Task: estimate the rev-vdW-DF2 result for a Pt cluster of 3 atoms on the Si(111) surface, each top Si site bearing a single CH₃ (minimum-energy configuration found, non-reacted with the surface) (remark: the same calculation in r2SCAN+rVV10 missed its lab check; may include a change of the surface itself; rests on an intact structure that is metastable against reacting with the surface; the program warned about an electronic state).
Answer: cohesive energy per atom of the adsorbed cluster, including its bonding to the surface, vs. free atoms (positive = bound) 3.25 eV

Task: estimate the GGA-PBEsol result for the clean α-Al₂O₃(0001) surface with an adsorbed Sn_5 cluster (minimum-energy configuration found, non-reacted with the surface) (remark: the same calculation in r2SCAN+rVV10 missed its lab check; the program warned about an electronic state; the flat form isn't level).
Answer: cohesive energy per atom of the adsorbed cluster, including its bonding to the surface, vs. free atoms (positive = bound) 3.14 eV

Q: What does GGA-PBEsol give for a cluster of 4 Pt atoms on the bare monoclinic HfO₂(1̄11) surface (minimum-energy configuration found, non-reacted with the surface) (remark: the same calculation in r2SCAN+rVV10 missed its lab check; the program warned about an electronic state; a cluster changed between flat and heaped in this method)?
A: The cohesive energy per atom of the adsorbed cluster, including its bonding to the surface, vs. free atoms (positive = bound) is 4.71 eV.

Q: What does HSE06+D3(BJ)//r²SCAN+rVV10 give for adsorbed Au cluster of size n = 4 on an isolated MoS₂ monolayer with a 1/16 fraction of S vacancies in its top S plane (minimum-energy configuration found, non-reacted with the surface) (remark: the same calculation in r2SCAN+rVV10 missed its lab check)?
A: The cohesive energy per atom of the adsorbed cluster, including its bonding to the surface, vs. free atoms (positive = bound) is 2.58 eV.